Calculations on an O atom (bonded to 2 In and 2 Zn at 1.97 to 2.16 Å) in a-InGaZnO<sub>4</sub> (cooling rate 3 K/ps) (defect-free, melt-quenched sample 4) with HSE06 on r2SCAN geometries (remark: such values missed their lab check; a learned potential made the glass) yield a quadrupole coupling C_Q of ¹⁷O of -1.58 MHz.